First-principles data

ordered HgTe0.25Se0.75 (No. 6); HSE06+D3(BJ); energy of mixing from HgSe and HgTe in the Pnma structure: 7.061 meV/atom